Relaxed structures from a DFT study of an O vacancy near the interface of Al2O3 on In-terminated InP(001)

They can include metastable forms and reference structures, such as a clean host or a free molecule. Learned potentials proposed many of the starting structures, and made any amorphous part.

A periodic cell (Al58H2In56O97P48, charge +2), relaxed in r2SCAN:
261
Lattice="11.8136 0 0 0 11.8136 0 0.3338 0.4991 31.6408" pbc="T T T"
In 6.473 5.712 0.02
In 0.575 0.091 0.076
In 8.996 3.038 0.092
O 7.921 10.884 0.124
In 2.772 3.301 0.188
In 11.538 6.319 0.158
In 6.08 0.052 0.452
In 3.277 8.83 0.492
In 8.934 9.243 0.893
P 4.543 4.732 1.543
P 7.449 1.789 1.698
P 10.315 4.634 1.655
P 1.506 7.471 1.69
P 1.595 1.697 1.809
P 7.351 7.481 1.77
P 10.686 10.774 1.837
P 4.525 10.525 1.914
In 0.037 3.194 3.145
In 5.926 3.273 3.136
In 9.006 0.312 3.176
In 3.068 6.09 3.162
In 8.901 6.083 3.229
In 0.176 9.096 3.202
In 3.025 0.246 3.307
In 5.986 9.004 3.326
P 1.575 4.623 4.645
P 10.446 7.593 4.637
P 7.534 10.567 4.647
P 4.564 1.735 4.688
P 10.409 1.774 4.728
P 7.423 4.641 4.722
P 4.452 7.571 4.75
P 1.593 10.539 4.767
In 6.038 0.22 6.149
In 0.106 6.123 6.137
In 8.985 9.079 6.143
In 0.07 0.241 6.167
In 3.04 3.17 6.168
In 8.918 3.202 6.214
In 5.975 6.128 6.21
In 3.042 9.08 6.255
P 7.478 7.63 7.637
P 10.421 10.562 7.649
P 1.562 1.704 7.652
P 7.468 1.695 7.679
P 4.497 4.645 7.668
P 10.43 4.678 7.651
P 1.543 7.593 7.676
P 4.546 10.582 7.662
In 3.041 0.231 9.147
In 11.896 3.184 9.141
In 8.953 6.157 9.137
In 8.954 0.218 9.156
In 5.985 3.182 9.156
In 3.03 6.122 9.157
In 6.004 9.091 9.153
In 11.879 9.085 9.151
P 4.5 1.719 10.626
P 10.428 1.702 10.623
P 1.531 4.679 10.627
P 7.47 4.682 10.605
P 4.525 7.592 10.613
P 10.42 7.609 10.641
P 1.534 10.578 10.611
P 7.473 10.562 10.63
In 6.011 0.261 12.105
In 3.012 3.205 12.1
In 8.959 3.212 12.09
In 6.012 6.143 12.141
In 2.992 9.054 12.057
In 8.933 9.076 12.128
In 11.882 0.223 12.153
In 11.882 6.134 12.164
P 4.486 10.54 13.458
P 1.514 1.78 13.582
P 7.481 1.769 13.557
P 10.411 4.644 13.632
P 4.503 4.658 13.576
P 1.537 7.641 13.617
P 7.511 7.585 13.637
P 10.37 10.557 13.61
In 3.05 0.242 14.913
In 6.004 9.172 14.981
In 8.93 0.297 15.085
In 5.966 3.182 15.086
In 3.02 6.12 15.061
In 11.783 9.032 15.136
In 11.846 3.182 15.195
In 8.97 6.082 15.193
P 4.653 1.469 16.441
P 4.614 7.595 16.446
P 1.426 10.746 16.368
P 7.282 10.776 16.468
P 7.443 4.579 16.646
P 1.574 4.696 16.587
P 10.414 1.64 16.672
P 10.507 7.46 16.742
In 2.979 9.127 17.48
In 8.828 9.125 17.578
In 3.035 2.91 17.668
In 6.324 6.435 17.977
In 0.334 0.401 18.216
In 8.845 2.98 18.198
O 1.469 7.975 18.358
In 6.026 0.345 18.501
In 0.539 6.15 18.506
O 7.282 8.124 18.604
O 1.486 2.024 18.785
O 7.768 1.393 19.146
O 4.411 3.321 19.15
H 9.612 4.079 19.287
O 2.624 10.17 19.315
O 8.58 10.255 19.372
O 4.267 0.685 19.747
O 3.289 5.984 19.67
Al 1.259 9.011 19.758
O 5.588 10.257 19.804
O 0.664 4.578 19.927
Al 7.097 9.303 19.935
Al 4.53 4.827 19.998
O 6 5.839 19.964
O 11.354 9.328 19.984
O 11.514 11.771 20.129
Al 1.075 2.897 20.254
Al 10.054 10.661 20.349
Al 3.924 10.853 20.339
O 11.696 6.937 20.635
Al 4.335 2.231 20.749
Al 7.918 1.409 20.965
O 11.354 2.455 21.002
O 6.203 2.164 21.107
O 2.212 8.335 21.102
O 2.552 2.918 21.234
Al 3.017 6.809 21.152
O 9.48 0.442 21.345
Al 0.391 5.483 21.413
O 7.095 8.235 21.391
Al 6.137 6.715 21.546
Al 10.902 8.325 21.505
O 4.702 4.01 21.579
O 9.506 9.544 21.626
O 8.479 3.053 21.686
Al 11.316 0.798 21.834
O 3.126 10.643 22.002
Al 10.201 3.246 22.133
Al 6.634 3.664 22.112
O 2.054 5.644 22.148
O 4.474 6.906 22.141
O 7.244 11.933 22.128
O 4.226 1.158 22.334
O 10.864 4.875 22.402
O 6.864 5.429 22.54
O 1.188 0.895 22.558
Al 3.006 4.061 22.603
O 9.79 7.371 22.636
Al 2.094 9.253 22.641
Al 8.4 8.561 22.697
O 0.274 9.051 22.679
Al 5.899 1.053 22.81
Al 8.883 11.501 23.024
Al 2.806 12.135 23.002
O 10.776 11.455 23.237
O 10.911 2.277 23.441
O 6.435 2.665 23.557
Al 10.179 6.002 23.646
O 1.536 3.716 23.763
O 2.814 8.092 23.799
O 4.082 4.74 23.869
O 8.457 9.97 23.881
Al 0.975 2.028 23.967
Al 3.73 6.546 23.963
O 7.516 7.687 24.03
Al 11.696 10.203 23.997
O 8.74 1.112 24.152
Al 7.194 5.98 24.234
O 1.709 10.312 24.261
O 8.87 5.16 24.442
O 2.734 1.237 24.544
O 6.08 0.427 24.579
O 11.637 6.347 24.608
Al 7.243 1.745 24.8
Al 1.1 5.084 24.879
O 5.208 6.796 24.899
Al 10.21 1.619 25.098
Al 2.319 8.948 25.272
Al 8.079 8.941 25.313
O 11.997 1.412 25.417
Al 4.955 4.648 25.412
O 6.711 4.77 25.433
O 2.539 5.927 25.396
O 10.898 9.541 25.421
O 6.263 9.555 25.598
O 9.339 7.577 25.782
Al 8.434 4.119 25.916
Al 11.27 7.747 25.89
O 10.125 3.295 25.995
Al 6.018 11.245 26.049
Al 3.647 1.426 26.058
O 4.526 3.026 26.14
Al 5.322 8.144 26.059
O 7.73 2.492 26.261
O 1.155 8.295 26.4
O 3.646 8.701 26.401
O 9.65 0.453 26.487
O 0.969 4.257 26.46
O 4.521 11.84 26.739
O 8.477 9.712 26.929
Al 10.162 10.507 26.881
Al 0.708 0.946 26.99
Al 2.547 5.066 27.149
O 4.422 5.371 27.069
O 11.007 6.518 27.213
O 11.988 11.152 27.233
O 2.344 1.428 27.308
Al 11.348 3.558 27.25
Al 9.244 6.642 27.271
O 6.436 7.498 27.319
O 6.894 12.056 27.422
O 8.574 5.04 27.454
Al 8.368 1.291 27.603
Al 2.517 8.048 27.761
Al 4.767 3.67 27.903
O 11.506 1.963 28.054
O 1.852 6.396 28.115
Al 5.451 6.362 28.346
Al 7.545 8.861 28.311
O 3.015 3.786 28.388
O 10.724 9.396 28.407
Al 5.379 12.18 28.537
O 4.858 2.086 28.612
Al 12.012 6.104 28.561
O 6.087 4.662 28.693
O 8.745 7.465 28.697
O 4.027 7.572 28.68
Al 0.32 10.325 28.748
O 8.467 2.673 28.785
O 11.62 4.399 28.833
O 1.927 9.508 28.834
O 5.971 9.708 28.776
Al 3.037 1.942 28.919
Al 7.813 4.262 28.919
O 9.21 12.124 29.042
O 3.69 11.955 29.322
Al 10.677 1.178 29.433
Al 9.946 8.383 29.687
Al 5.044 8.579 29.714
O 11.411 7.088 29.81
O 8.419 9.552 29.794
Al 2.901 10.569 29.855
O 11.814 11.664 29.905
O 6.032 7.121 30.004
Al 8.032 11.235 30.011
O 6.444 12.073 30.035
O 1.734 2.126 30.152
Al 0.558 3.471 30.173
O 8.107 4.848 30.618
O 10.913 2.45 30.729
H 4.313 3.007 30.852
O 1.282 4.716 31.193
O 10.377 8.46 31.428
O 2.185 10.782 31.405

A periodic cell (Al58H2In56O97P48, charge +1, net moment 1 μB), relaxed in r2SCAN:
261
Lattice="11.8136 0 0 0 11.8136 0 0.3338 0.4991 31.6408" pbc="T T T"
In 9.022 3.017 0.138
In 2.747 3.291 0.113
In 6.495 5.656 0.118
In 11.544 6.328 0.114
O 7.929 10.885 0.108
In 0.451 0.066 0.348
In 6.108 0.088 0.455
In 3.179 8.962 0.569
In 8.897 9.208 0.876
P 4.521 4.709 1.553
P 10.321 4.662 1.649
P 7.455 1.801 1.724
P 1.494 7.452 1.684
P 1.608 1.755 1.828
P 7.34 7.475 1.799
P 4.565 10.568 1.916
P 10.601 10.712 1.925
In 8.965 0.328 3.245
In 0.035 3.238 3.175
In 5.916 3.282 3.162
In 3.092 6.096 3.168
In 0.18 9.065 3.248
In 3.025 0.277 3.329
In 8.904 6.081 3.254
In 5.979 8.997 3.354
P 4.575 1.735 4.712
P 10.414 1.79 4.736
P 1.587 4.644 4.66
P 7.419 4.644 4.736
P 10.447 7.577 4.668
P 7.515 10.562 4.678
P 4.441 7.581 4.767
P 1.595 10.552 4.763
In 0.068 0.246 6.173
In 6.031 0.217 6.183
In 3.036 3.175 6.177
In 8.916 3.205 6.229
In 0.116 6.121 6.165
In 5.973 6.131 6.218
In 8.983 9.076 6.161
In 3.038 9.094 6.266
P 1.561 1.704 7.659
P 7.47 1.696 7.694
P 4.498 4.645 7.676
P 10.431 4.675 7.666
P 1.546 7.602 7.691
P 7.476 7.628 7.65
P 4.539 10.582 7.685
P 10.423 10.565 7.655
In 11.893 3.178 9.144
In 8.953 6.156 9.137
In 3.035 0.235 9.152
In 8.954 0.215 9.157
In 5.982 3.182 9.156
In 3.031 6.123 9.153
In 6.003 9.089 9.155
In 11.878 9.088 9.151
P 4.501 1.716 10.634
P 10.431 1.693 10.633
P 1.533 4.675 10.629
P 7.473 4.678 10.61
P 4.527 7.587 10.622
P 10.418 7.609 10.645
P 1.534 10.576 10.619
P 7.474 10.558 10.639
In 2.995 9.051 12.044
In 11.882 0.214 12.148
In 6.01 0.255 12.094
In 3.01 3.201 12.087
In 8.957 3.205 12.077
In 6.015 6.137 12.13
In 11.883 6.131 12.144
In 8.931 9.069 12.119
P 4.488 10.531 13.463
P 1.523 1.767 13.585
P 7.485 1.76 13.559
P 4.505 4.649 13.574
P 10.415 4.636 13.625
P 1.538 7.636 13.614
P 7.511 7.577 13.645
P 10.369 10.545 13.617
In 3.05 12.039 14.898
In 3.024 6.117 15.032
In 6 9.159 14.968
In 8.93 0.287 15.064
In 5.962 3.168 15.061
In 11.788 9.023 15.115
In 11.852 3.174 15.163
In 8.967 6.062 15.167
P 4.647 1.462 16.442
P 4.609 7.585 16.449
P 1.432 10.727 16.377
P 7.293 10.757 16.47
P 7.439 4.563 16.639
P 1.581 4.689 16.569
P 10.416 1.635 16.66
P 10.502 7.442 16.74
In 2.97 9.107 17.483
In 3.04 2.916 17.636
In 8.822 9.108 17.552
In 6.323 6.42 17.953
In 0.332 0.409 18.184
In 8.842 2.97 18.162
In 6.023 0.336 18.448
In 0.48 6.146 18.419
O 1.486 7.94 18.398
O 7.285 8.101 18.601
O 1.503 2.016 18.78
O 7.762 1.381 19.139
O 4.404 3.312 19.157
H 9.604 4.033 19.298
O 2.627 10.145 19.342
O 8.589 10.222 19.382
O 3.335 5.994 19.677
O 4.285 0.667 19.767
Al 1.268 8.983 19.781
O 5.581 10.225 19.819
O 0.681 4.595 19.897
Al 7.093 9.287 19.912
Al 4.554 4.821 19.992
O 6.032 5.819 19.967
O 11.366 9.329 20.014
O 11.513 11.768 20.114
Al 1.09 2.91 20.226
Al 10.06 10.65 20.337
Al 3.932 10.835 20.342
Al 4.346 2.228 20.729
O 11.709 6.959 20.669
Al 7.921 1.405 20.945
O 11.381 2.449 20.996
O 6.213 2.17 21.11
Al 3.042 6.816 21.145
O 2.229 8.339 21.147
O 2.55 2.92 21.24
O 9.489 0.447 21.346
Al 0.423 5.492 21.379
O 7.109 8.23 21.384
Al 6.156 6.707 21.533
Al 10.913 8.338 21.524
O 4.709 4.016 21.587
O 8.487 3.053 21.679
O 9.523 9.571 21.662
Al 11.33 0.78 21.795
O 3.128 10.658 22.041
Al 10.212 3.238 22.098
Al 6.651 3.662 22.103
O 2.078 5.65 22.15
O 7.253 11.942 22.134
O 4.495 6.906 22.153
O 4.242 1.194 22.338
O 10.886 4.867 22.36
O 6.887 5.425 22.538
O 1.187 0.893 22.566
Al 3.025 4.059 22.595
O 9.779 7.379 22.646
Al 8.391 8.576 22.687
O 0.282 9.054 22.712
Al 2.105 9.263 22.679
Al 5.913 1.07 22.805
Al 2.826 0.371 22.982
Al 8.892 11.501 23.012
O 10.787 11.469 23.251
O 10.904 2.315 23.445
O 6.454 2.675 23.562
Al 10.188 5.969 23.579
O 1.537 3.732 23.765
O 2.845 8.092 23.831
Al 0.954 2.05 23.946
O 4.077 4.732 23.892
Al 3.751 6.536 23.93
O 8.419 9.981 23.885
O 7.491 7.692 24.016
Al 11.694 10.21 24.018
O 8.747 1.108 24.156
Al 7.244 5.972 24.216
O 8.903 5.155 24.437
O 1.691 10.246 24.356
O 2.746 1.244 24.543
O 6.076 0.437 24.601
O 11.614 6.369 24.585
Al 7.252 1.746 24.803
Al 1.096 5.103 24.864
O 5.205 6.77 24.906
Al 10.207 1.648 25.088
Al 2.32 8.862 25.321
Al 8.01 8.948 25.295
O 11.991 1.455 25.406
Al 4.992 4.688 25.42
O 6.748 4.796 25.442
O 2.516 5.984 25.383
O 10.818 9.53 25.404
O 6.191 9.545 25.605
O 9.244 7.562 25.815
Al 11.103 7.716 25.81
Al 8.444 4.122 25.938
O 10.129 3.311 26.015
Al 3.669 1.448 26.053
O 4.571 3.048 26.142
Al 5.322 8.093 26.073
Al 6.015 11.254 26.077
O 7.738 2.495 26.262
O 9.634 0.479 26.496
O 0.97 4.306 26.458
O 1.028 8.418 26.479
O 3.619 8.565 26.496
O 4.503 11.831 26.761
O 8.398 9.743 26.899
Al 10.043 10.557 26.872
Al 0.736 0.959 26.954
Al 2.578 5.094 27.117
O 4.454 5.421 27.076
O 12.05 11.148 27.093
O 10.99 6.524 27.179
O 2.346 1.498 27.267
Al 11.373 3.56 27.252
Al 9.218 6.629 27.312
O 6.431 7.501 27.353
O 8.565 5.027 27.497
O 6.881 12.049 27.463
Al 8.354 1.307 27.631
Al 0.535 9.604 27.741
Al 4.779 3.662 27.907
O 11.545 1.962 28.03
Al 2.736 7.999 27.987
O 1.887 6.436 28.084
O 10.713 9.375 28.218
O 3.036 3.828 28.338
Al 7.556 8.88 28.327
Al 5.525 6.341 28.416
Al 12.03 6.125 28.52
O 4.816 2.065 28.619
Al 5.271 12.141 28.585
O 6.085 4.643 28.725
O 8.767 7.501 28.711
O 8.369 2.641 28.814
O 11.61 4.433 28.823
O 1.952 9.467 28.777
O 5.969 9.69 28.832
Al 3.003 1.991 28.91
O 4.114 7.5 28.923
Al 7.807 4.242 28.974
O 9.331 12.143 29.072
O 3.456 11.966 29.314
Al 10.865 1.116 29.446
Al 10.006 8.456 29.635
O 11.506 7.205 29.727
O 8.485 9.63 29.72
Al 5.19 8.545 29.847
Al 2.053 11.031 29.76
O 0.384 11.809 29.887
O 6.212 7.115 30.043
Al 8.065 11.298 30
O 6.417 12.058 30.035
O 1.804 2.325 30.18
Al 0.539 3.541 30.205
O 10.943 2.447 30.721
O 8.125 4.824 30.652
H 4.396 3.113 30.828
O 1.256 4.833 31.171
O 10.367 8.467 31.381
O 2.12 10.787 31.48

A periodic cell (Al58H2In56O97P48, charge +2), relaxed in r2SCAN:
261
Lattice="11.8136 0 0 0 11.8136 0 0.3338 0.4991 31.6408" pbc="T T T"
In 9.003 3.017 0.116
In 6.424 5.658 0.086
In 11.564 6.271 0.132
In 2.78 3.313 0.171
O 7.917 10.982 0.248
In 0.438 0.143 0.318
In 6.045 0.143 0.485
In 8.913 9.215 0.846
In 2.844 9.145 1.111
P 4.498 4.743 1.59
P 7.423 1.841 1.736
P 10.304 4.636 1.652
P 7.321 7.49 1.733
P 1.611 1.769 1.849
P 1.378 7.361 1.85
P 10.602 10.736 1.902
P 4.576 10.609 2
In 8.94 0.328 3.224
In 11.828 3.224 3.204
In 5.899 3.312 3.194
In 8.866 6.085 3.222
In 3.095 6.066 3.272
In 0.059 9.082 3.345
In 3.002 0.327 3.409
In 6.007 8.968 3.376
P 10.38 1.78 4.739
P 1.553 4.624 4.704
P 7.406 4.669 4.745
P 10.366 7.56 4.707
P 7.506 10.568 4.68
P 4.568 1.768 4.753
P 4.44 7.598 4.795
P 1.563 10.558 4.784
In 6.018 0.217 6.2
In 11.848 0.254 6.199
In 3.012 3.176 6.23
In 8.897 3.21 6.235
In 0.083 6.12 6.19
In 8.938 9.084 6.203
In 5.962 6.136 6.253
In 3.015 9.106 6.291
P 1.532 1.698 7.682
P 7.453 1.702 7.698
P 4.481 4.654 7.697
P 10.404 4.673 7.68
P 1.522 7.605 7.695
P 7.446 7.634 7.684
P 4.52 10.59 7.696
P 10.398 10.567 7.67
In 3.013 0.233 9.171
In 8.931 0.22 9.17
In 5.964 3.181 9.17
In 11.867 3.179 9.162
In 3.007 6.129 9.168
In 8.932 6.155 9.156
In 5.971 9.095 9.18
In 11.856 9.089 9.165
P 4.481 1.717 10.639
P 10.409 1.692 10.642
P 1.512 4.676 10.633
P 7.451 4.676 10.618
P 4.5 7.587 10.634
P 1.512 10.572 10.627
P 7.453 10.562 10.644
P 10.4 7.608 10.652
In 5.989 0.256 12.099
In 2.989 3.202 12.089
In 8.935 3.203 12.083
In 5.993 6.134 12.135
In 11.863 6.129 12.149
In 2.969 9.048 12.055
In 8.91 9.069 12.12
In 11.861 0.212 12.154
P 4.469 10.529 13.459
P 1.502 1.766 13.581
P 7.464 1.757 13.56
P 4.487 4.644 13.574
P 10.398 4.632 13.624
P 1.518 7.629 13.617
P 7.494 7.574 13.64
P 10.348 10.541 13.616
In 3.032 12.04 14.887
In 3.007 6.11 15.03
In 5.981 9.155 14.959
In 8.91 0.283 15.059
In 5.942 3.161 15.059
In 11.764 9.014 15.107
In 11.831 3.17 15.16
In 8.948 6.056 15.158
P 4.627 1.455 16.437
P 4.598 7.576 16.438
P 1.415 10.719 16.353
P 7.272 10.752 16.461
P 7.425 4.554 16.63
P 1.566 4.677 16.562
P 10.392 1.632 16.656
P 10.48 7.435 16.73
In 2.958 9.104 17.455
In 8.8 9.099 17.534
In 3.027 2.911 17.631
In 6.31 6.411 17.936
In 0.32 0.4 18.147
In 8.817 2.965 18.157
In 6.006 0.329 18.43
In 0.458 6.142 18.39
O 1.477 7.929 18.365
O 7.275 8.085 18.596
O 1.482 2.004 18.767
O 7.721 1.391 19.149
O 4.402 3.292 19.152
H 9.568 4.004 19.322
O 2.604 10.149 19.314
O 8.557 10.226 19.363
O 3.315 5.964 19.651
Al 1.252 8.976 19.741
O 4.281 0.659 19.776
O 5.56 10.21 19.802
O 0.64 4.584 19.877
Al 7.072 9.277 19.894
Al 4.546 4.808 19.974
O 6.024 5.804 19.954
O 11.346 9.325 19.96
O 11.486 11.764 20.083
Al 1.066 2.907 20.203
Al 10.036 10.643 20.299
Al 3.914 10.822 20.315
O 11.692 6.956 20.629
Al 4.325 2.22 20.725
Al 7.889 1.417 20.948
O 11.366 2.446 21.007
O 6.187 2.18 21.146
Al 3.019 6.791 21.114
O 2.228 8.324 21.099
O 2.527 2.912 21.213
O 9.466 0.462 21.334
Al 0.387 5.49 21.352
O 7.091 8.232 21.38
Al 6.138 6.704 21.508
Al 10.898 8.335 21.472
O 4.68 4.02 21.582
O 9.521 9.57 21.626
Al 11.323 0.758 21.737
O 8.454 3.063 21.704
O 3.117 10.651 22.012
Al 10.186 3.247 22.087
Al 6.629 3.68 22.12
O 2.044 5.636 22.127
O 4.471 6.866 22.123
O 7.239 11.978 22.171
O 4.21 1.21 22.358
O 10.854 4.881 22.354
O 1.168 0.902 22.555
Al 3 4.053 22.555
O 6.852 5.445 22.555
O 9.777 7.394 22.619
O 0.285 9.057 22.639
Al 2.112 9.24 22.63
Al 8.393 8.596 22.663
Al 5.883 1.091 22.823
Al 8.889 11.553 23.01
Al 2.803 12.158 22.974
O 10.79 11.491 23.223
O 10.875 2.383 23.471
O 6.397 2.709 23.607
Al 10.137 5.984 23.566
O 1.54 3.726 23.746
O 2.854 8.073 23.783
Al 0.895 2.074 23.901
O 4.061 4.69 23.893
Al 3.771 6.512 23.921
O 8.441 10.022 23.859
Al 11.703 10.203 23.937
O 7.549 7.737 24.027
O 8.745 1.142 24.18
Al 7.128 6.048 24.24
O 1.685 10.214 24.311
O 8.845 5.24 24.474
O 6.075 0.446 24.644
O 2.745 1.109 24.575
O 11.568 6.383 24.587
Al 7.245 1.77 24.824
Al 1.073 5.125 24.812
O 5.277 6.852 24.78
Al 10.197 1.748 25.099
Al 5.011 4.38 25.326
O 2.491 6.009 25.328
Al 2.309 8.827 25.267
Al 8.074 9.003 25.277
O 10.854 9.53 25.342
O 11.991 1.549 25.409
O 6.7 4.795 25.44
O 6.293 9.531 25.683
Al 11.092 7.726 25.814
O 9.224 7.646 25.897
O 10.109 3.397 26.047
Al 8.418 4.201 25.954
Al 5.31 8.105 25.992
Al 3.68 1.247 26.058
O 4.619 2.817 26.107
Al 6.098 11.251 26.115
O 7.748 2.546 26.268
O 0.956 4.317 26.412
O 3.619 8.571 26.444
O 9.705 0.586 26.511
O 1.044 8.413 26.472
O 8.552 9.941 26.823
Al 10.206 10.669 26.753
O 4.56 11.698 26.837
Al 0.753 0.986 26.92
O 4.408 5.23 26.929
O 12.059 11.164 26.991
Al 2.55 5.04 27.051
O 10.971 6.547 27.207
O 2.386 1.361 27.297
Al 11.383 3.588 27.25
Al 9.207 6.708 27.38
O 6.13 7.417 27.409
O 8.48 5.139 27.527
O 6.931 12.111 27.478
Al 8.402 1.374 27.637
Al 0.588 9.64 27.698
Al 4.732 3.493 27.826
Al 2.727 7.989 27.944
O 11.609 1.996 28.027
O 1.911 6.401 28.032
O 10.782 9.418 28.201
O 3.004 3.74 28.27
Al 5.369 6.046 28.301
Al 8.024 9.306 28.383
Al 12.061 6.136 28.505
O 6.031 4.442 28.627
Al 5.324 12.117 28.619
O 4.792 1.989 28.661
O 8.815 7.713 28.73
O 1.975 9.472 28.75
O 8.443 2.713 28.804
O 11.642 4.45 28.825
O 6.346 9.747 28.779
Al 2.994 1.905 28.941
O 4.082 7.483 28.896
Al 7.769 4.261 28.975
Al 5.645 8.243 29.032
O 9.366 12.26 29.109
Al 10.934 1.152 29.437
O 3.5 11.899 29.391
O 11.595 7.232 29.727
Al 10.201 8.507 29.691
Al 2.08 10.98 29.79
O 0.425 11.801 29.841
O 6.206 6.824 29.875
O 8.795 9.843 29.88
Al 8.172 11.471 30.146
O 6.469 12.08 30.069
O 1.817 2.302 30.21
Al 0.581 3.556 30.205
O 10.992 2.455 30.735
O 8.082 4.817 30.655
H 4.4 3.151 30.834
O 1.294 4.847 31.17
O 10.461 8.436 31.444
O 2.055 10.769 31.515
